We ran DFT-HSE06 on a (100) slab of potassium sodium vanadium selenide (KNa2VSe4) (approximately 11 Å thick, indexed in the ordered unit cell, with S on the outermost Se sites) and found that its electron affinity (EA) is 4.04 eV.

We ran r2SCAN+D3(BJ) on the (100) surface of indium gallium arsenide (In2GaAs3) (Cmc2_1) (12.3 Å thick film) and found that its electron affinity (EA) is 3.97 eV.

We ran vdW-DF on a two-dimensional crystal of LaAuSTe (R-3m) (1 monolayer) and found that its electron affinity (EA) is 5.02 eV.

When Al substituting for Mo in a sheet of MoTe2 (1 in 12) is calculated with r2SCAN+D3(BJ)-ATM, the electron affinity (EA) is 4.78 eV.

When a neutral sulfur vacancy defect (Va_{S}) (next to 1 Nb and 2 V) in a sheet of vanadium molybdenum niobium sulfide (VMoNbS6) (27-atom host supercell) is calculated with DFT-HSE06 (remark: doubtful: the k-points may have missed a band edge, or a crossing of bands), the electron affinity (EA) is 5.78 eV.

When Rb2TeSe2(110) (Cmc2_1) (6.3 Å thick film) is calculated with DFT (LDA), the electron affinity (EA) is 2.11 eV.

Experimentally, Te (P3121) has an electron affinity of 4.6 eV. When the (010) surface of Te (P212121) (8.5 Å film) is calculated with DFT-HSE06, the electron affinity (EA) is 4.15 eV.

We ran DFT (LDA) on the (11-20) surface of KLaS2 (R-3m) (10.6 Å film) and found that its electron affinity (EA) is 2.52 eV.